First-principles data

Q: What does vdW-DF-cx give for Bi_Ge in beta-germanium(IV) nitride (substituted fraction x = 1/12) (remark: doubtful: it includes the strain energy of another functional's geometry)?
A: The substitution energy is 4.42 eV.

Task: estimate the SevenNet-0+D3(BJ) (machine-learned potential) result for Au substituting for Mg in MgZnO2 (P-4m2) (under +2% of biaxial strain in the (001) plane, 1 in 8).
Answer: substitution energy 6.38 eV

Q: What does PBEsol give for Sn substituting for Ga in MnGa4 (R-3m) (1 in 24)?
A: The substitution energy is 0.63 eV.

Task: estimate the r²SCAN result for N substituting for O (site 2 of 7) in ScInSiGeO7 (P1) (1 in 21) (remark: doubtful: it includes the strain energy of another functional's geometry).
Answer: substitution energy 4.85 eV

Q: What does r²SCAN give for Cs_Rb in orthorhombic Cd1 N2 Rb1 Sc1 (Pmm2, orthorhombic) (substituted fraction x = 1/6)?
A: The substitution energy is 0.01 eV.

Q: What does r2SCAN+SOC give for W_Ta in hexagonal ordered Ta0.2Nb0.8N (P-6m2, hexagonal) (substituted fraction x = 1/4) (remark: doubtful: it includes the strain energy of another functional's geometry)?
A: The substitution energy is 1.68 eV.

Q: What does PET-OMat-S (machine-learned potential) give for Mg_In (site 1 of 3) in cubic Au4 In7 Sn1 (P-43m, cubic) (substituted fraction x = 1/14)?
A: The substitution energy is -0.46 eV.

Q: What does PET-MAD-S 1.6 (machine-learned potential) give for Zn_Ag in delafossite silver indium oxide (substituted fraction x = 1/7)?
A: The substitution energy is -0.74 eV.

Q: What does PBE give for F_O in cubic tungstic oxide (substituted fraction x = 1/24) (remark: doubtful)?
A: The substitution energy is -1.56 eV.

Q: What does PBEsol give for N_Ge in cubic C3 Ge1 Si4 (P-43m, cubic) (substituted fraction x = 1/4) (remark: doubtful: it includes the strain energy of another functional's geometry)?
A: The substitution energy is -4.77 eV.

Task: estimate the PBEsol result for Sn_Nb in orthorhombic K1 Na1 Nb1 O6 Ta1 (Pmmm, orthorhombic) (substituted fraction x = 1/4).
Answer: substitution energy 5.71 eV

Q: What does PET-OMat-S+D3(BJ) (machine-learned potential) give for Mg_Li in tetragonal LiAlO2 (lithium metaaluminate) (P41212, tetragonal) (substituted fraction x = 1/8)?
A: The substitution energy is 1.31 eV.